compound, space group, system, theory, remark, highest phonon wavenumber at q = 0 (without LO–TO splitting) [cm-1]
tetragonal Rh3CuNi4, P4/mmm, cell parameters taken from Rh3CuAl4, DFT-PBEsol, without LO-TO splitting, 198
cubic CuPd2In, Fm-3m, -, DFT-r2SCAN, without LO-TO splitting, 186
orthorhombic MgAlGaO4, Imma, -, DFT-r2SCAN, without LO-TO splitting, 759
orthorhombic tantalum digermanide, Fddd, -, DFT-PBEsol, without LO-TO splitting, 268
tetragonal AgCuHgSnS4, I-4, "(100) biaxial strain, ε = +1.5%", DFT-r2SCAN, without LO-TO splitting, 331
cubic MgY3O, Pm-3m, cell parameters taken from MgSc3O, DFT-PBEsol, without LO-TO splitting, 567
rhombohedral Cd4Hg3S6Se, R3m, under 1 GPa pressure, DFT-PBEsol, without LO-TO splitting, 297
TiSiO4, Cmmm, -, rigid-ion Morse (force field), without LO-TO splitting, 953
orthorhombic Y2NiZn, Amm2, -, SevenNet-l3i5 (machine-learned potential), without LO-TO splitting, 168
monoclinic VZn5, P2/m, cell parameters taken from ZrZn5, DFT-PBEsol, without LO-TO splitting, 207
Ca2Mg3Zn, R-3m, -, PET-OMAD-S (machine-learned potential), without LO-TO splitting, 292
tetragonal SrZrPd2, P4/mmm, "(001) biaxial strain, ε = -1.5%", DFT-HSE06, without LO-TO splitting, 178
tetragonal FeRh2In, P4/mmm, -, DFT-PBEsol, without LO-TO splitting, 228
tetragonal Ag2ZnPbTe4, I-4, -, DFT-PBEsol, without LO-TO splitting, 174
monoclinic ordered SrTe0.6S0.2Se0.2, Cm, -, DFT-PBEsol, without LO-TO splitting, 186
Nb2WMo, Fm-3m, -, PET-MAD-S 1.6 (machine-learned potential), without LO-TO splitting, 200